Calculated properties

Calculations on YNiAl4Ge2 (R-3m) with r²SCAN yield an ε2 at 3 eV excluding the intraband (Drude) term of 15 and an ε2 at 5 eV excluding the intraband (Drude) term of 11. With r²SCAN+rVV10, we obtain for InBiSe2 (No. 166) an ε2 at 0.5 eV excluding the intraband (Drude) term of 20, an ε2 at 0.75 eV excluding the intraband (Drude) term of 20, an ε2 at 1 eV excluding the intraband (Drude) term of 25, an ε2 at 1.25 eV excluding the intraband (Drude) term of 30, an ε2 at 1.5 eV excluding the intraband (Drude) term of 41 and an ε2 at 2 eV excluding the intraband (Drude) term of 45. With r²SCAN, we obtain for Ga5Hf2 (No. 127) an ε2 at 3 eV excluding the intraband (Drude) term of 19 and an ε2 at 5 eV excluding the intraband (Drude) term of 8.9. With r²SCAN, we obtain for AlZn5Pt6 (No. 71) an ε2 at 0.5 eV excluding the intraband (Drude) term of 27, an ε2 at 0.75 eV excluding the intraband (Drude) term of 13, an ε2 at 1 eV excluding the intraband (Drude) term of 13, an ε2 at 1.25 eV excluding the intraband (Drude) term of 16, an ε2 at 1.5 eV excluding the intraband (Drude) term of 14 and an ε2 at 2 eV excluding the intraband (Drude) term of 12.